a-Al2O3 with an OH site density of 7.2 sites/nm², dicarbonyl(methylcyclopentadienyl)(nitrosyl)molybdenum adsorbed on a full inhibitor layer of acetic acid (bound by AcOH + OH* → C2H3O2* + H2O; 5.4 per nm²), less one molecule per cell,, 1.11 nm² slab cell, gas phase at 10 Pa
functional: transition-state theory on HSE06-D3(BJ)//r²SCAN+rVV10
remark: not checked against measurements; one patch of a glass that a learned potential made; the reference layer relaxed to a lower form; the slab has a lower form; with estimated vibrations
log10 of the equilibrium fractional coverage by the intact molecule, ignoring reactions (250 °C): -5.5

c-In2O3, Na_In, charge -2, on the In site with 6 O at 2.18 Å, atom: O with 3 In at 2.07 to 2.16 Å and 1 Na at 2.34 Å, 2.3 Å from the defect
functional: DFT (r2SCAN)
Bader charge of O (ground state): -1.29 e
change in the Bader charge of O (from the perfect crystal): 0.00 e

interstitial H near the interface of Hf0.5Zr0.5O2/SiO2 on Si(001), 1.5 Å into the amorphous Hf0.5Zr0.5O2 from interface 3, the second interface of SiO2 with Hf0.5Zr0.5O2, bonded to 1 O at charge +1, bonded to 1 Hf at charge -1
functional: DFT (r2SCAN)
remark: one site in one model; one charge is only metastable; the same calculation in HSE06 missed its lab check
transition level above valence band of Si (+1/0): 1.82 eV
transition level above valence band of Si (0/-1): -0.79 eV

short-circuited Pt(001)/PbTiO3(001)/Pt(001) capacitor with a tetragonal P4mm film, 13 cation planes thick, ending in PbO, fcc Pt strained to fit the film, abrupt single-domain model
functional: RPBE on r²SCAN+rVV10 geometries
remark: the same calculation in r2SCAN+rVV10 missed its lab check; includes any change in the interface's bonding
change in the electron barrier on polarization switching (pointing away from the electrode minus toward it): 0.35 eV

pair of neutral As and Hf atoms in vacuum, lowest electronic state found, relative to the separated-atom limit
functional: scalar-relativistic CCSD(T)
remark: not checked against measurements
interaction energy (0.6 Å apart): 1492.2 eV
interaction energy (0.7 Å apart): 817.8 eV
interaction energy (0.8 Å apart): 476.7 eV
interaction energy (0.9 Å apart): 292.0 eV

gas-phase reaction Se(SH)2⁻ → Se(SH) + SH⁻
functional: ωB97M-V//ωB97X-D3(BJ)
remark: not checked against measurements
dissociation energy at 0 K: 0.98 eV

MoOBr3 adsorbed on Si-terminated Mo3Si(110)
functional: detailed balance with unit sticking on optB88-vdW//rev-vdW-DF2
remark: the same calculation in rev-vdW-DF2 missed its lab check on binding energies; some starts fell apart, so it may be short-lived
log10 of the desorption rate constant in s⁻¹ (200 °C): -17.1
log10 of the desorption rate constant in s⁻¹ (300 °C): -10.7
log10 of the desorption rate constant in s⁻¹ (400 °C): -6.3

InSb (space group F-43m, No. 216), decohesion between adjacent (110) planes, cleavage across an interplanar gap of 2.32 Å, exposing In and Sb atoms on each side
functional: DFT (r2SCAN)
rigid separation energy (at a rigid opening of 0.15 Å): 0.036 J/m²
rigid separation energy (at a rigid opening of 0.3 Å): 0.125 J/m²
rigid separation energy (at a rigid opening of 0.45 Å): 0.248 J/m²
rigid separation energy (at a rigid opening of 0.6 Å): 0.387 J/m²
rigid separation energy (at a rigid opening of 0.69 Å): 0.473 J/m²
rigid separation energy (at a rigid opening of 0.8 Å): 0.578 J/m²

gaseous IrMe(CO), name: carbonyl(methyl)iridium
functional: ωB97M-V//ωB97X-D3(BJ)
Ir 5d share of the orbital emptied by vertical ionization: 72 %
Ir 6s share of the orbital emptied by vertical ionization: 24 %
root-mean-square radius of the orbital emptied by vertical ionization: 1.3 Å

Si0.5Ge0.5(100)-(2×1), with one H on each dimer atom, etch step (*Ge)2SiF2 + HF(g) → (*Ge)SiF3 + *GeH (HF breaking the Si-Ge back bond; once the site has reacted with 1 HF), site with one Si atom initially bonded to two F (1.60, 1.60 Å) and two Ge (2.37, 2.37 Å), 1.22 nm² surface cell
functional: rev-vdW-DF2//r²SCAN+rVV10
remark: r2SCAN+rVV10 missed its lab check on barriers; a lower path may exist; one random arrangement of the alloy
activation barrier (from the adsorbed state): 1.35 eV
transition-state energy (relative to the separated reactants): 1.12 eV
reverse barrier: 2.09 eV

[Sr(OH)(H2O)7]⁺(aq), distorted square antiprismatic, singlet
functional: B3LYP-D4/C-PCM with no outer waters
highest harmonic wavenumber: 3848 cm-1

α-cristobalite SiO2(101) with 4.9 single silanols per nm², band of the O-H stretch of hydrogen-bonded OH bonded to Si (the higher in wavenumber of 2 such; one mode per cell) at the reacting site after the step O-H* + Mo(NtBu)2(NMe2)2 → O-Mo(NtBu)2(NMe2)* + HNMe2, 1.6 nm² cell
functional: rev-vdW-DF2
remark: the product may have lower forms
mean length of the stretching bonds: 0.986 Å